Calculated properties

[r2SCAN+rVV10] non-crystalline HfO₂ with 6.7 surface OH groups per square nanometer, reaction O-H* + Si2H6 → O-SiH3* + SiH4, in-plane cell area 1.19 nm² (remark: this method missed its lab check on barriers; one patch of a glass that a learned potential made): activation barrier (from the adsorbed state) = 0.94 eV, transition-state energy (relative to the separated reactants) = 0.34 eV
[transition-state theory on rev-vdW-DF2//r2SCAN+rVV10] amorphous SiO2 with 4.1 OH per nm², dicarbonyl(cyclopentadienyl)(ethyl)ruthenium adsorbed on a full inhibitor layer of acetic acid (bound by AcOH + OH* → C2H3O2* + H2O; 3.4 per nm²), 1.45 nm² cell, gas at 10 Pa (remark: not checked against measurements; one patch of a glass that a learned potential made; the slab has a lower form; with estimated vibrations): log10 of the equilibrium fractional coverage by the intact molecule, ignoring reactions (250 °C) = -8.6
[transition-state theory on r2SCAN+rVV10] bare Cu(100), tetrakis(dimethylamido)hafnium adsorbed on a full inhibitor layer of aniline (bound by aniline → C6H6N* + ½ H2; 3.9 per nm²), less one molecule per cell,, 1.01 nm² cell (remark: not checked against measurements; with estimated vibrations): Arrhenius activation energy of molecular desorption (250 °C) = 0.97 eV, log10 of the prefactor of molecular desorption in s⁻¹ (250 °C) = 19.1, log10 of the rate constant of molecular desorption in s⁻¹ (150 °C) = 7.6, log10 of the rate constant of molecular desorption in s⁻¹ (250 °C) = 9.8, log10 of the rate constant of molecular desorption in s⁻¹ (350 °C) = 11.3
[transition-state theory on optB88-vdW//r2SCAN+rVV10] bare Ru(0001), tris(acetylacetonato)ruthenium adsorbed on a full inhibitor layer of bis(dimethylamino)dimethylsilane (bound by SiMe2(NMe2)2 → SiC6H17N2* + ½ H2; 1.9 per nm²), less one molecule per cell,, 1.57 nm² cell, gas at 10 Pa (remark: not checked against measurements; it binds more strongly between the inhibitors; rates may be too high at low temperature; with estimated vibrations): log10 of the equilibrium fractional coverage by the intact molecule, ignoring reactions (250 °C) = -1.6
[optB88-vdW//r2SCAN+rVV10] bare (100) face of TiN, reaction C2H5S* → C2H5* + S* at a full inhibitor layer of diethyl sulfide (bound by Et2S → C2H5S* + C2H5*; 2.2 per nm²), in-plane cell area 1.78 nm² (remark: r2SCAN+rVV10 missed its lab check on layers' densities and losses; the reference surface relaxed to a lower form): activation barrier = 1.60 eV
[r2SCAN+rVV10] bare W(110), reaction [C8H17S]* + MoCl5 → Cl* + [C8H17S]MoCl4* at a full inhibitor layer of 1-octanethiol (bound by OctSH → C8H17S* + ½ H2; 6.1 per nm²), less one molecule per cell,, 1.48 nm² cell: reacting Mo-S distance at the transition state = 3.07 Å, reacting Mo-Cl distance at the transition state = 3.42 Å, reacting Cl-W distance at the transition state = 3.47 Å